Relaxed structures from a DFT study of the reaction O-H* + Sb(OEt)3 → O-Sb(OEt)2* + EtOH (first ligand exchange) on hydroxylated α-Al2O3(0001), with 15.3 bridging OH per nm²

They can include metastable forms and reference structures, such as a clean host or a free molecule. Learned potentials proposed many of the starting structures, and made any amorphous part.

A slab (Al49C6H36O87Sb), relaxed in r2SCAN+rVV10 with the first 35 atoms held:
179
Lattice="12.5758 0 0 -6.2879 10.891 0 0 0 27.5" pbc="T T F"
Al 0.001 0 6
Al 8.085 1.556 6
Al 3.594 3.112 6
Al -0.897 4.668 6
Al 7.187 6.224 6
Al 2.696 7.78 6
Al -1.796 9.335 6
O 11.002 0.59 6.137
O 1.299 1.069 6.137
O 3.871 1.453 6.137
O 6.511 2.146 6.137
O 9.383 2.625 6.137
O -0.621 3.009 6.137
O 2.019 3.702 6.137
O 4.892 4.181 6.137
O 7.464 4.565 6.137
O -2.472 5.258 6.137
O 0.401 5.737 6.137
O 2.972 6.121 6.137
O 5.612 6.814 6.137
O -4.091 7.293 6.137
O -1.519 7.677 6.137
O 1.121 8.369 6.137
O 3.994 8.848 6.137
O 6.565 9.233 6.137
O -3.37 9.925 6.137
O -0.498 10.404 6.137
O 2.074 10.789 6.137
Al 5.391 1.038 7.002
Al 0.899 2.594 7.002
Al 8.984 4.149 7.002
Al 4.492 5.705 7.002
Al 0.001 7.261 7.002
Al -4.491 8.817 7.002
Al 3.594 10.373 7.002
Al 2.696 0.519 7.28
Al 10.78 2.074 7.281
Al 6.289 3.631 7.282
Al 1.798 5.187 7.28
Al -2.694 6.743 7.28
Al 5.39 8.298 7.28
Al 0.899 9.854 7.281
O 4.277 0.066 8.278
O 6.789 0.559 8.279
O 9.598 0.934 8.279
O -0.216 1.622 8.28
O 2.298 2.115 8.278
O 5.107 2.488 8.279
O 7.869 3.178 8.282
O 10.382 3.674 8.283
O 0.616 4.044 8.277
O 3.378 4.732 8.28
O 5.892 5.226 8.278
O 8.701 5.599 8.282
O -1.116 6.286 8.28
O 1.397 6.78 8.278
O 4.207 7.156 8.279
O 6.969 7.845 8.278
O -3.093 8.337 8.277
O -0.286 8.711 8.276
O 2.481 9.402 8.277
O 4.992 9.895 8.277
O -4.775 10.268 8.277
Al 0.001 -0.001 9.149
Al -0.893 4.668 9.145
Al 7.185 6.224 9.15
Al -1.796 9.333 9.15
Al 8.086 1.555 9.152
Al 3.596 3.11 9.152
Al 2.694 7.78 9.152
Al 5.388 1.036 9.612
Al 0.902 2.594 9.61
Al 8.98 4.152 9.615
Al 4.486 5.705 9.614
Al 0.001 7.261 9.612
Al -4.494 8.82 9.608
Al 3.59 10.37 9.61
O 1.31 8.268 10.447
O 8.361 0.121 10.465
O 11.185 0.477 10.466
O 1.111 0.965 10.465
O 3.871 1.675 10.464
O 6.695 2.033 10.471
O 9.196 2.521 10.466
O -0.623 3.231 10.46
O 2.206 3.589 10.466
O 4.709 4.075 10.466
O 7.467 4.787 10.474
O -2.293 5.151 10.495
O 0.205 5.623 10.466
O 2.967 6.343 10.465
O 5.795 6.699 10.466
O 8.29 7.185 10.455
O -1.52 7.886 10.465
O 3.809 8.743 10.466
O 6.563 9.456 10.462
O -3.184 9.817 10.457
O -0.685 10.295 10.464
Al 2.698 0.515 11.384
Al 10.777 2.068 11.374
Al 6.289 3.628 11.393
Al 1.806 5.186 11.403
Al -2.718 6.752 11.387
Al 5.39 8.296 11.387
Al 0.9 9.846 11.383
Al 12.553 0.019 11.72
Al 8.06 1.571 11.725
Al 3.576 3.131 11.721
Al -0.904 4.674 11.707
Al 7.16 6.239 11.72
Al 2.677 7.791 11.726
Al -1.819 9.35 11.721
O 1.53 6.673 12.539
O 6.934 0.436 12.606
O 9.606 1.1 12.566
O -0.424 1.543 12.625
O 2.448 1.996 12.609
H 0.336 2.151 12.639
O 5.114 2.652 12.572
O 7.664 3.092 12.635
O -2.034 3.554 12.607
O 0.628 4.205 12.573
O 3.164 4.637 12.629
O 6.046 5.108 12.619
O 8.699 5.805 12.617
H -0.559 6.863 12.622
O 4.224 7.319 12.558
O 6.771 7.771 12.623
O -2.951 8.223 12.561
H 7.527 8.384 12.617
O -0.276 8.864 12.554
O 2.276 9.316 12.626
O 5.14 9.78 12.61
H 3.031 9.929 12.645
O -4.77 10.438 12.565
O -2.219 10.87 12.632
H 4.824 0.592 12.654
H 8.417 3.705 12.67
H 3.887 5.282 12.684
O -1.283 6.204 12.679
H 7.3 0.152 13.447
H 2.849 1.709 13.433
H -1.615 3.214 13.402
H 6.462 4.827 13.438
H 5.535 9.486 13.434
H 9.771 1.351 13.474
H 5.269 2.936 13.473
H 0.916 4.401 13.465
H 8.768 6.245 13.472
H 1.401 6.588 13.492
H 4.378 7.533 13.477
H -2.721 7.979 13.472
H -0.133 9.073 13.476
H -4.611 10.699 13.472
H 1.415 8.983 14.857
O -2.584 7.175 15.046
H -3.187 9.748 15.037
O 0.389 6.503 15.096
H -4.668 8.778 15.054
Sb -1.386 5.602 15.155
H -0.213 9.107 15.587
C -3.823 9.115 15.661
C 0.824 8.8 15.759
C 0.883 7.335 16.148
C -3.043 7.925 16.178
H 1.92 7.036 16.335
H -4.202 9.707 16.497
H 1.224 9.421 16.565
H -3.666 7.29 16.815
H -2.19 8.248 16.783
O -1.507 5.747 17.15
H 0.313 7.163 17.066
H -0.994 3.764 17.543
H 0.295 4.944 17.804
C -0.79 4.784 17.906
C -1.189 4.901 19.36
H -2.258 4.719 19.475
H -0.972 5.904 19.73
H -0.644 4.179 19.972

A slab (Al49C6H36O87Sb), relaxed in r2SCAN+rVV10 with the first 35 atoms held:
179
Lattice="12.5758 0 0 -6.2879 10.891 0 0 0 27.5" pbc="T T F"
Al 0.001 0 6
Al 8.085 1.556 6
Al 3.594 3.112 6
Al -0.897 4.668 6
Al 7.187 6.224 6
Al 2.696 7.78 6
Al -1.796 9.335 6
O 11.002 0.59 6.137
O 1.299 1.069 6.137
O 3.871 1.453 6.137
O 6.511 2.146 6.137
O 9.383 2.625 6.137
O -0.621 3.009 6.137
O 2.019 3.702 6.137
O 4.892 4.181 6.137
O 7.464 4.565 6.137
O -2.472 5.258 6.137
O 0.401 5.737 6.137
O 2.972 6.121 6.137
O 5.612 6.814 6.137
O -4.091 7.293 6.137
O -1.519 7.677 6.137
O 1.121 8.369 6.137
O 3.994 8.848 6.137
O 6.565 9.233 6.137
O -3.37 9.925 6.137
O -0.498 10.404 6.137
O 2.074 10.789 6.137
Al 5.391 1.038 7.002
Al 0.899 2.594 7.002
Al 8.984 4.149 7.002
Al 4.492 5.705 7.002
Al 0.001 7.261 7.002
Al -4.491 8.817 7.002
Al 3.594 10.373 7.002
Al 2.696 0.519 7.28
Al 10.78 2.074 7.281
Al 6.289 3.631 7.281
Al 1.798 5.187 7.28
Al -2.694 6.743 7.28
Al 5.389 8.298 7.28
Al 0.899 9.854 7.281
O 4.276 0.065 8.278
O 6.789 0.559 8.279
O 9.598 0.934 8.279
O -0.216 1.621 8.28
O 2.298 2.114 8.277
O 5.107 2.488 8.279
O 7.868 3.178 8.283
O 10.381 3.674 8.283
O 0.616 4.043 8.276
O 3.378 4.732 8.279
O 5.892 5.226 8.278
O 8.701 5.6 8.282
O -1.117 6.287 8.279
O 1.397 6.781 8.278
O 4.207 7.156 8.279
O 6.969 7.845 8.279
O -3.092 8.337 8.277
O -0.286 8.711 8.277
O 2.48 9.402 8.278
O 4.992 9.894 8.278
O -4.776 10.268 8.277
Al -0.893 4.668 9.145
Al 7.187 6.224 9.148
Al -1.796 9.334 9.148
Al -6.287 10.889 9.15
Al 8.086 1.554 9.153
Al 3.596 3.11 9.151
Al 2.695 7.779 9.154
Al 5.388 1.036 9.612
Al 0.9 2.592 9.609
Al 8.981 4.152 9.615
Al 4.486 5.705 9.612
Al 0.001 7.261 9.611
Al -4.495 8.82 9.609
Al 3.589 10.37 9.612
O 8.36 0.12 10.466
O 11.185 0.476 10.467
O 1.111 0.964 10.465
O 3.871 1.676 10.463
O 6.694 2.032 10.472
O 9.196 2.52 10.466
O -0.624 3.229 10.46
O 2.204 3.588 10.463
O 4.709 4.075 10.465
O 7.467 4.788 10.474
O -2.296 5.151 10.497
O 0.202 5.621 10.457
O 2.969 6.344 10.461
O 5.795 6.7 10.467
O 8.292 7.187 10.459
O -1.52 7.887 10.466
O 1.308 8.267 10.452
O 3.807 8.744 10.469
O 6.563 9.456 10.463
O -3.185 9.816 10.457
O -0.685 10.294 10.465
Al 2.697 0.517 11.385
Al 10.777 2.068 11.378
Al 6.289 3.627 11.393
Al 1.801 5.183 11.391
Al -2.713 6.753 11.392
Al 5.388 8.297 11.388
Al 0.9 9.846 11.39
Al 12.554 0.02 11.722
Al 8.06 1.571 11.726
Al 3.573 3.134 11.721
Al -0.904 4.671 11.708
Al 7.157 6.24 11.715
Al 2.672 7.79 11.73
Al -1.822 9.35 11.717
O 1.513 6.669 12.523
O 6.937 0.436 12.611
H 4.825 0.598 12.647
O 9.606 1.1 12.566
O -0.424 1.544 12.626
O 2.446 1.998 12.604
H 0.331 2.157 12.646
O 5.112 2.654 12.572
O 7.663 3.093 12.635
O -2.038 3.555 12.609
O 0.626 4.207 12.575
O 3.164 4.646 12.623
O 6.044 5.109 12.616
O 8.695 5.806 12.623
H -0.548 6.85 12.614
O 4.219 7.32 12.565
O 6.769 7.768 12.625
O -2.944 8.221 12.578
H 7.522 8.385 12.626
O -0.281 8.87 12.563
O 2.27 9.31 12.637
O 5.142 9.779 12.612
O -4.769 10.436 12.566
O -2.217 10.874 12.625
H 8.418 3.702 12.675
H 3.895 5.284 12.668
O -1.282 6.203 12.673
H 3.026 9.922 12.658
H 7.324 0.143 13.44
H 2.831 1.723 13.44
H -1.627 3.222 13.411
H 6.455 4.825 13.436
H 5.54 9.488 13.436
H 9.774 1.347 13.474
H 5.266 2.934 13.474
H 0.869 4.466 13.468
H 8.729 6.287 13.454
H 1.447 6.461 13.461
H 4.371 7.567 13.477
H -2.62 8.015 13.473
H -0.168 9.102 13.485
H -4.608 10.692 13.474
H -2.902 10.024 14.876
O 0.564 6.014 15.041
H 3.132 6.384 15.059
O -2.032 7.54 15.063
Sb -1.389 5.677 15.201
H 1.172 7.98 15.228
H -4.266 8.97 15.285
C -3.357 9.435 15.676
C 1.219 7.041 15.796
C 2.661 6.635 16.012
C -2.396 8.374 16.172
H 3.22 7.45 16.478
H -3.63 10.1 16.499
H -1.489 8.832 16.582
H 2.724 5.757 16.656
H 0.705 7.189 16.752
H -2.842 7.774 16.968
O -1.381 5.894 17.189
H 0.811 4.278 17.341
H -1.648 3.844 17.482
C -1.205 4.725 17.974
C 0.26 4.458 18.267
H 0.709 5.317 18.768
H 0.373 3.583 18.912
H -1.758 4.872 18.908

A slab (Al49C6H36O87Sb), relaxed in r2SCAN+rVV10 with the first 35 atoms held:
179
Lattice="12.5758 0 0 -6.2879 10.891 0 0 0 27.5" pbc="T T F"
Al 0.001 0 6
Al 8.085 1.556 6
Al 3.594 3.112 6
Al -0.897 4.668 6
Al 7.187 6.224 6
Al 2.696 7.78 6
Al -1.796 9.335 6
O 11.002 0.59 6.137
O 1.299 1.069 6.137
O 3.871 1.453 6.137
O 6.511 2.146 6.137
O 9.383 2.625 6.137
O -0.621 3.009 6.137
O 2.019 3.702 6.137
O 4.892 4.181 6.137
O 7.464 4.565 6.137
O -2.472 5.258 6.137
O 0.401 5.737 6.137
O 2.972 6.121 6.137
O 5.612 6.814 6.137
O -4.091 7.293 6.137
O -1.519 7.677 6.137
O 1.121 8.369 6.137
O 3.994 8.848 6.137
O 6.565 9.233 6.137
O -3.37 9.925 6.137
O -0.498 10.404 6.137
O 2.074 10.789 6.137
Al 5.391 1.038 7.002
Al 0.899 2.594 7.002
Al 8.984 4.149 7.002
Al 4.492 5.705 7.002
Al 0.001 7.261 7.002
Al -4.491 8.817 7.002
Al 3.594 10.373 7.002
Al 2.696 0.519 7.281
Al 10.78 2.075 7.282
Al 6.289 3.631 7.28
Al 1.797 5.186 7.28
Al -2.694 6.743 7.281
Al 5.392 8.299 7.28
Al 0.898 9.854 7.279
O 4.274 0.066 8.277
O 6.79 0.559 8.279
O 9.596 0.932 8.284
O -0.217 1.621 8.282
O 2.297 2.115 8.279
O 5.106 2.489 8.279
O 7.87 3.177 8.28
O 10.383 3.67 8.28
O 0.615 4.045 8.279
O 3.378 4.732 8.278
O 5.891 5.226 8.278
O 8.7 5.599 8.279
O -1.114 6.288 8.28
O 1.398 6.784 8.275
O 4.21 7.157 8.277
O 6.97 7.845 8.28
O -3.093 8.338 8.277
O -0.283 8.712 8.277
O 2.479 9.402 8.278
O 4.992 9.895 8.278
O -4.776 10.268 8.279
Al 2.696 7.778 9.138
Al 8.083 1.557 9.155
Al 3.594 3.111 9.152
Al -0.895 4.667 9.153
Al 7.189 6.222 9.151
Al -1.797 9.334 9.15
Al -6.285 10.889 9.153
Al 5.386 1.04 9.609
Al 0.898 2.595 9.613
Al 8.983 4.148 9.612
Al 4.49 5.704 9.611
Al -0.001 7.263 9.612
Al -4.494 8.816 9.612
Al 3.591 10.374 9.608
O 2.961 6.338 10.446
O 8.358 0.11 10.479
O 11.185 0.473 10.474
O 1.111 0.963 10.467
O 3.87 1.678 10.465
O 6.697 2.035 10.465
O 9.197 2.516 10.47
O -0.619 3.233 10.467
O 2.202 3.591 10.472
O 4.707 4.077 10.467
O 7.465 4.784 10.466
O -2.286 5.144 10.469
O 0.216 5.634 10.469
O 5.8 6.697 10.466
O 8.299 7.184 10.464
O -1.522 7.898 10.458
O 1.314 8.268 10.461
O 3.808 8.748 10.465
O 6.564 9.453 10.468
O -3.188 9.812 10.467
O -0.693 10.297 10.452
Al 2.696 0.515 11.385
Al 10.785 2.075 11.386
Al 6.291 3.626 11.387
Al 1.797 5.187 11.405
Al -2.691 6.742 11.384
Al 5.395 8.289 11.394
Al 0.874 9.85 11.381
Al 12.555 0.016 11.727
Al 8.064 1.57 11.733
Al 3.571 3.134 11.722
Al -0.919 4.69 11.725
Al 7.169 6.239 11.722
Al 2.684 7.777 11.69
Al -1.811 9.353 11.726
O 4.224 7.308 12.523
O -0.262 8.888 12.549
H 3.061 9.962 12.522
O 6.918 0.441 12.567
H 4.817 0.608 12.63
O 9.613 1.09 12.563
O -0.422 1.54 12.631
O 2.447 1.999 12.609
O 5.111 2.659 12.576
O 7.665 3.089 12.637
O -2.043 3.554 12.612
O 0.619 4.22 12.581
O 3.172 4.653 12.629
O 6.052 5.106 12.62
O 8.713 5.764 12.568
O -1.316 6.216 12.626
O 1.55 6.687 12.597
H -0.563 6.833 12.631
O 6.779 7.763 12.629
O -2.946 8.224 12.6
H 7.54 8.369 12.64
O 5.155 9.767 12.631
O -4.767 10.436 12.572
O -2.22 10.878 12.625
H 0.333 2.152 12.656
H 8.42 3.702 12.656
H 3.912 5.284 12.651
O 2.331 9.324 12.654
H 2.845 1.715 13.435
H -1.642 3.266 13.436
H 6.47 4.812 13.433
H -2.567 7.957 13.44
H 5.592 9.432 13.419
H 6.969 0.225 13.5
H 9.789 1.333 13.471
H 5.255 2.963 13.471
H 0.79 4.513 13.476
H 8.884 6.031 13.471
H 1.899 6.55 13.485
H 4.216 7.494 13.467
H -0.039 9.077 13.474
H -4.604 10.707 13.475
H -1.214 7.598 14.966
O 2.981 7.639 15.004
H 5.63 7.101 15.066
O 0.697 9.505 15.086
H -1.911 9.228 15.157
Sb 2.684 9.59 15.168
H 3.549 5.82 15.671
C -1.368 8.426 15.664
C 3.679 6.861 15.986
C 5.152 7.211 16.045
C -0.037 8.931 16.176
H 5.286 8.24 16.39
H -1.977 8.065 16.495
H 0.535 8.114 16.627
H 5.67 6.558 16.753
H 3.214 6.991 16.966
H -0.187 9.691 16.951
O 2.72 9.356 17.157
H 9.622 0.42 17.553
H 7.962 0.035 18.019
C 2.694 10.516 17.969
H 4.189 9.77 19.326
C 3.169 10.156 19.361
H 2.527 9.385 19.787
H 9.437 0.138 20.017

A slab (Al49C6H36O87Sb), relaxed in r2SCAN+rVV10 with the first 35 atoms held:
179
Lattice="12.5758 0 0 -6.2879 10.891 0 0 0 27.5" pbc="T T F"
Al 0.001 0 6
Al 8.085 1.556 6
Al 3.594 3.112 6
Al -0.897 4.668 6
Al 7.187 6.224 6
Al 2.696 7.78 6
Al -1.796 9.335 6
O 11.002 0.59 6.137
O 1.299 1.069 6.137
O 3.871 1.453 6.137
O 6.511 2.146 6.137
O 9.383 2.625 6.137
O -0.621 3.009 6.137
O 2.019 3.702 6.137
O 4.892 4.181 6.137
O 7.464 4.565 6.137
O -2.472 5.258 6.137
O 0.401 5.737 6.137
O 2.972 6.121 6.137
O 5.612 6.814 6.137
O -4.091 7.293 6.137
O -1.519 7.677 6.137
O 1.121 8.369 6.137
O 3.994 8.848 6.137
O 6.565 9.233 6.137
O -3.37 9.925 6.137
O -0.498 10.404 6.137
O 2.074 10.788 6.137
Al 5.39 1.038 7.002
Al 0.899 2.594 7.002
Al 8.984 4.149 7.002
Al 4.492 5.705 7.002
Al 0.001 7.261 7.002
Al -4.49 8.817 7.002
Al 3.594 10.373 7.002
Al 2.695 0.519 7.281
Al 10.78 2.074 7.282
Al 6.29 3.631 7.28
Al 1.797 5.188 7.281
Al -2.694 6.743 7.28
Al 5.389 8.299 7.283
Al 0.9 9.853 7.281
O 4.276 0.066 8.281
O 6.789 0.559 8.278
O 9.599 0.933 8.279
O -0.214 1.621 8.281
O 2.298 2.116 8.28
O 5.107 2.489 8.28
O 7.869 3.177 8.281
O 10.382 3.671 8.277
O 0.617 4.043 8.28
O 3.377 4.731 8.28
O 5.889 5.224 8.278
O 8.698 5.601 8.278
O -1.117 6.29 8.277
O 1.399 6.783 8.277
O 4.206 7.155 8.281
O 6.971 7.847 8.278
O -3.092 8.339 8.276
O -0.284 8.713 8.278
O 2.48 9.4 8.282
O 4.992 9.893 8.281
O -4.774 10.27 8.281
Al 3.595 3.112 9.144
Al -0.899 4.668 9.148
Al 7.186 6.224 9.146
Al -1.796 9.333 9.148
Al 8.09 1.553 9.151
Al 2.694 7.778 9.162
Al 6.288 10.889 9.156
Al 5.393 1.037 9.609
Al 0.894 2.594 9.612
Al 8.981 4.15 9.611
Al 4.489 5.712 9.612
Al -0.001 7.264 9.608
Al -4.497 8.818 9.611
Al 3.594 10.368 9.618
O 0.204 5.628 10.449
O 8.363 0.123 10.465
O 11.188 0.482 10.468
O 1.116 0.969 10.471
O 3.867 1.672 10.459
O 6.698 2.035 10.464
O 9.197 2.523 10.468
O -0.624 3.23 10.461
O 2.207 3.588 10.482
O 4.701 4.075 10.474
O 7.462 4.79 10.463
O -2.291 5.143 10.468
O 2.962 6.325 10.461
O 5.804 6.707 10.456
O 8.305 7.188 10.461
O -1.519 7.9 10.463
O 1.306 8.256 10.464
O 3.803 8.736 10.474
O 6.566 9.46 10.466
O -3.186 9.811 10.467
O -0.683 10.3 10.466
Al 2.695 0.509 11.381
Al 10.78 2.074 11.39
Al 6.298 3.634 11.383
Al 1.774 5.192 11.376
Al -2.691 6.737 11.385
Al 5.39 8.304 11.407
Al 0.905 9.849 11.382
Al 12.558 0.025 11.732
Al 8.064 1.58 11.722
Al 3.578 3.105 11.707
Al -0.914 4.681 11.718
Al 7.171 6.253 11.71
Al 2.68 7.787 11.749
Al -1.817 9.349 11.718
O 5.129 2.652 12.544
O 6.939 0.449 12.618
H 4.844 0.58 12.624
O 9.601 1.112 12.575
O -0.418 1.551 12.632
O 2.472 1.997 12.637
O 7.652 3.104 12.628
O -2.038 3.559 12.616
O 0.631 4.22 12.564
O 6.006 5.138 12.577
H 4.002 5.216 12.558
O 8.701 5.764 12.569
O -1.314 6.211 12.62
O 1.537 6.659 12.568
H -0.559 6.825 12.626
O 4.227 7.395 12.563
O 6.776 7.768 12.622
O -2.94 8.218 12.611
H 7.525 8.387 12.65
O -0.279 8.883 12.572
O 2.261 9.324 12.627
O 5.129 9.804 12.589
O -4.759 10.439 12.568
O -2.212 10.875 12.625
H 0.322 2.181 12.656
H 8.398 3.727 12.666
O 3.215 4.647 12.66
H 3.034 9.914 12.652
H 7.368 0.143 13.421
H 2.916 1.648 13.414
H -1.631 3.277 13.439
H 4.486 6.905 13.352
H -2.536 7.931 13.433
H 9.767 1.383 13.477
H 5.395 2.733 13.458
H 0.781 4.531 13.469
H 6.288 4.931 13.47
H 8.849 6.039 13.473
H 1.691 6.388 13.483
H -0.127 9.182 13.468
H 5.377 9.487 13.458
H -4.605 10.686 13.479
H -1.105 5.146 14.898
O 1.565 5.268 14.963
O 4.414 5.982 15.01
H 5.928 8.065 15.005
Sb 3.304 4.357 15.213
H 3.408 7.776 15.2
H 0.512 6.789 15.819
C 4.127 7.169 15.766
C -0.65 4.971 15.875
H -0.489 3.898 16.014
C 0.663 5.716 15.986
C 5.421 7.929 15.964
H 5.225 8.906 16.413
H -1.346 5.312 16.645
H 6.096 7.377 16.621
H 3.675 6.905 16.727
H 1.115 5.583 16.969
O 3.094 4.571 17.19
H 5.797 4.893 17.373
H 4.289 2.905 17.586
C 4.006 3.876 18.025
C 5.255 4.693 18.3
H 4.989 5.651 18.749
H 3.484 3.654 18.962
H 5.923 4.163 18.982

A slab (Al49C4H30O86Sb), relaxed in r2SCAN+rVV10 with the first 35 atoms held:
170
Lattice="12.5758 0 0 -6.2879 10.891 0 0 0 27.5" pbc="T T F"
Al 0.001 0 6
Al 8.085 1.556 6
Al 3.594 3.112 6
Al -0.897 4.668 6
Al 7.187 6.224 6
Al 2.696 7.78 6
Al -1.796 9.335 6
O 11.002 0.59 6.137
O 1.299 1.069 6.137
O 3.871 1.453 6.137
O 6.511 2.146 6.137
O 9.383 2.625 6.137
O -0.621 3.009 6.137
O 2.019 3.702 6.137
O 4.892 4.181 6.137
O 7.464 4.565 6.137
O -2.472 5.258 6.137
O 0.401 5.737 6.137
O 2.972 6.121 6.137
O 5.612 6.814 6.137
O -4.091 7.293 6.137
O -1.519 7.677 6.137
O 1.121 8.369 6.137
O 3.994 8.848 6.137
O 6.565 9.233 6.137
O -3.37 9.925 6.137
O -0.498 10.404 6.137
O 2.074 10.789 6.137
Al 5.391 1.038 7.002
Al 0.899 2.594 7.002
Al 8.984 4.149 7.002
Al 4.492 5.705 7.002
Al 0.001 7.261 7.002
Al -4.491 8.817 7.002
Al 3.594 10.373 7.002
Al 2.696 0.517 7.282
Al 10.779 2.074 7.281
Al 6.29 3.63 7.282
Al 1.797 5.189 7.279
Al -2.694 6.744 7.28
Al 5.39 8.299 7.281
Al 0.899 9.855 7.282
O 4.272 0.068 8.286
O 6.786 0.559 8.28
O 9.598 0.933 8.28
O -0.215 1.621 8.282
O 2.297 2.116 8.284
O 5.105 2.489 8.282
O 7.871 3.175 8.282
O 10.385 3.668 8.279
O 0.616 4.044 8.282
O 3.377 4.731 8.28
O 5.892 5.224 8.277
O 8.702 5.598 8.279
O -1.114 6.288 8.276
O 1.398 6.784 8.272
O 4.209 7.154 8.275
O 6.971 7.843 8.28
O -3.094 8.34 8.276
O -0.286 8.715 8.278
O 2.479 9.403 8.274
O 4.993 9.895 8.275
O -4.776 10.27 8.281
Al 3.595 3.114 9.147
Al -0.898 4.671 9.148
Al 7.191 6.219 9.149
Al 2.695 7.783 9.146
Al 8.086 1.551 9.156
Al -1.798 9.333 9.159
Al 6.286 10.888 9.151
Al 5.387 1.036 9.617
Al 0.898 2.594 9.608
Al 8.986 4.143 9.613
Al 4.494 5.711 9.606
Al -0.002 7.273 9.609
Al -4.494 8.813 9.612
Al 3.587 10.371 9.613
O 2.966 6.345 10.444
O 8.358 0.124 10.464
O 11.186 0.472 10.47
O 1.106 0.965 10.476
O 3.859 1.687 10.475
O 6.694 2.036 10.47
O 9.203 2.519 10.474
O -0.612 3.221 10.475
O 2.2 3.601 10.481
O 4.709 4.08 10.468
O 7.469 4.784 10.465
O -2.28 5.135 10.467
O 0.214 5.637 10.46
O 5.805 6.693 10.462
O 8.305 7.183 10.464
O -1.531 7.895 10.451
O 1.312 8.264 10.452
O 3.812 8.74 10.45
O 6.56 9.447 10.464
O -3.19 9.81 10.47
O -0.694 10.301 10.473
Al 2.688 0.514 11.371
Al 10.786 2.065 11.396
Al 6.299 3.627 11.389
Al 1.805 5.229 11.367
Al -2.687 6.736 11.38
Al 5.386 8.275 11.401
Al 0.895 9.854 11.405
Al 8.068 1.571 11.732
Al 3.588 3.151 11.712
Al -0.896 4.672 11.717
Al 7.176 6.237 11.719
Al 2.684 7.81 11.714
Al -1.813 9.362 11.743
Al 6.248 10.863 11.722
H -0.573 6.863 12.527
O 4.223 7.313 12.518
O -0.273 8.919 12.546
O 4.037 0.018 12.62
O 6.929 0.46 12.6
O 9.613 1.103 12.571
O 2.384 2.076 12.627
O 5.105 2.657 12.573
O 7.666 3.098 12.631
O -2.005 3.549 12.621
O 0.659 4.328 12.622
O 3.194 4.677 12.631
O 6.05 5.109 12.613
H 3.94 5.306 12.622
O 8.72 5.761 12.569
O -1.29 6.213 12.605
O 1.571 6.687 12.612
O 6.783 7.758 12.622
O -2.929 8.217 12.624
H 7.541 8.365 12.636
O 2.281 9.327 12.613
O 5.124 9.751 12.603
H 3.037 9.936 12.644
O -4.763 10.45 12.554
H 4.808 0.611 12.651
O -0.437 1.481 12.658
H 0.414 1.933 12.69
H 8.413 3.72 12.653
H 1.076 3.476 12.798
H 6.447 4.825 13.441
H 0.01 8.634 13.435
H 7.231 0.134 13.451
H 9.772 1.33 13.486
H 2.762 1.767 13.456
H 5.289 2.903 13.479
H -1.622 3.288 13.461
H 8.878 6.039 13.471
H 4.201 7.407 13.481
H -2.52 7.943 13.45
H 5.434 9.449 13.46
H -4.552 10.575 13.477
Sb 1.528 6.149 14.479
H 5.969 6.974 14.85
O 0.545 7.847 14.911
O 3.305 6.921 15.028
H 4.333 5.111 15.082
H -0.441 10.277 15.136
H 1.92 9.362 15.205
C 4.213 6.029 15.675
C 1.092 8.874 15.733
C 5.551 6.72 15.828
C -0.007 9.868 16.052
H 6.258 6.069 16.35
H 5.439 7.637 16.41
H -0.81 9.385 16.612
H 0.385 10.695 16.65
H 3.821 5.739 16.659
H 1.502 8.45 16.659
